Calculated properties

Compound; Space group; System; Method; IP [eV]
TlBiBrCl5; C2/m; (100) surface; vdW-DF3-opt2; 7.58